Computed values

formula	space group	case	theory	remark	result
bare m-ZrO2(-111) surface	-	ordered monolayer of C6H6O (R-OH → RO* + H*, R = phenyl, H* on a surface anion), 4.51 molecules/nm², 2 per cell	rev-vdW-DF2	-	average number of bonds between adsorbate and surface, Nb 1 per molecule; mean O_ads–Zr_surf bond length 2.01 Å
V at the coincidence interface of Cu(111) with Si-terminated 3C-SiC(111)	-	one solute atom per 0.72 nm², matched at 13:9 surface cells, rotated by 13.9°, SiC strained by -1.4% and -1.4%	DFT-PBEsol	the same calculation in r2SCAN missed its lab check; an idealized interface, with no sites tried inside the SiC; the conductor would break within itself first; includes a transfer of charge that parted faces wouldn't have	Rice-Wang change in cleavage work per impurity atom (negative when embrittling), impurity left on the SiC side of the cleaved interface 0.19 eV
NbN	P-6m2	Hf migration by the vacancy mechanism, on Nb's site, paired with a vacancy of Nb	DFT-r2SCAN	this method missed its lab check	diffusion activation energy at constant vacancy concentration 2.74 eV
Si2N2O glass	-	reaction Si-O + H2S → Si-SH + H-O of one molecule with one Si-O bond, lowest located in a site search for this bond type	r2SCAN+rVV10	barely checked against measurements; a learned potential made the glass; probably about 0.2 eV too low, to judge by coupled cluster on molecules; the attacked bond doesn't fully break	energy of the transition state with respect to the separated reactants (free molecule and glass) 0.64 eV
Ru	P63/mmc	substitutional Ir atom	DFT-r2SCAN	-	Ir Bader charge -0.43 e; Ir site moment, m(Ir) 0 μ_B; minimum Ir-Ru distance 2.65 Å
ordered Mg0.125Zn0.875Se	F-43m	As interstitial, alloy with ordered site occupancies	r2SCAN with HSE06 band edges	a lower state may be missing; such peaks were too low in GaN	emission peak energy for radiative hole capture in charge state 0 0.58 eV
MgO	Fm-3m	H interstitial next to Li at the Mg position, charge -1, spin 1/2, about C3v symmetry, nucleus: H with 1 Li at 1.69 Å, 3 O at 1.90 Å and 3 Mg at 1.97 Å, part of the defect and with the most spin	DD-PBE0 on HSE06 geometries	this charge is never the stable one	A_iso(¹H) 1233 MHz; T(¹H) (A∥ = A_iso + 2T) 7.11 MHz; local spin population from Voronoi analysis 0.542 electrons
ordered Hf0.5Zr0.5O2	P-1	Zn at the Hf position, alloy with ordered site occupancies	DD-RSH-CAM	this charge state isn't settled	shortest Zn–O bond length, q = +1 2.00 Å; Zn off-site displacement, q = +1 0.55 Å; shortest Zn–O bond length, q = 0 2.00 Å; Zn off-site displacement, q = 0 0.20 Å; shortest Zn–O bond length, q = -2 2.01 Å; Zn off-site displacement, q = -2 0.14 Å
the reaction Ni(CH2CHCH2)2* → Ni(CH2CHCH2)(CH2CHCH)* + H* on Ni/Si-terminated NiSi(111) precovered with 5.2 Cl per nm²	-	1.16 nm² cell	harmonic transition-state theory on r2SCAN+rVV10//rev-vdW-DF2	the same calculation in rev-vdW-DF2 missed its lab check on clean surfaces' barriers; the layer rearranges into a higher form than its reference, and a lower one may exist; the barrier may be too high, as the path starts above the reactants' lowest state; the search may have missed a lower arrangement of the layer; may be too fast, as any rise to the separated fragments isn't counted	log10 of the rate constant of the forward reaction in s⁻¹ at 200 °C 0.4; log10 of the rate constant of the forward reaction in s⁻¹ at 300 °C 2.4; log10 of the rate constant of the forward reaction in s⁻¹ at 400 °C 3.9
amorphous In2O3	-	O atom (bonded to 3 In; 3.34 Å from the defect) at an O vacancy (charge 0; the missing O was bonded to 4 In; nearest metals In at 2.0 Å, In at 2.2 Å, In at 2.5 Å, In at 2.5 Å and In at 3.4 Å)	LAK on r2SCAN geometries	such values missed their lab check; a learned potential made the glass; it may ionize in a larger cell	nuclear quadrupole coupling constant C_Q of ¹⁷O 4.94 MHz
perovskite-phase BaTiO3 with Sr occupying 4 of the Ba sites and Zr occupying 4 of the Ti sites in 8 formula units	-	monodomain at 0 K and constant strain, one unstressed quasi-random configuration, SG P1, pseudocubic lattice parameters a ≤ b ≤ c	DFT-PBEsol	the same calculation in r2SCAN+rVV10 missed its lab check; the cell is polar, so this may be a frozen ferroelectric's response	effective dielectric constant along the a axis over a ±1 MV/cm field range 74.4; induced polarization along the a axis at 1 MV/cm for the stiffer field polarity 5.74 μC/cm²; energy storage density at 1 MV/cm along the a axis, in the stiffer sense 2.74 J/cm³; dielectric polarisation induced along a by a 1 MV cm⁻¹ field in the higher-permittivity sense 7.26 μC/cm²; capacitive energy density at an a-axis electric field of 1 MV/cm with the softer polarity 3.78 J/cm³
AlAs	F-43m	recoil event initiated on the arsenic sublattice, PKA bonded to 4 Al, 144-atom supercell, T = 0 K, recoil about 3° off [111] and 68° from the direction to a bonded neighbor, impact parameter 2.1 Å with the Al atom 4.2 Å ahead, single trajectory at a PKA energy of 14.3 eV	PBEsol on r2SCAN geometries	not checked against measurements	highest potential energy of any trajectory frame, referenced to the ideal crystal 10.48 eV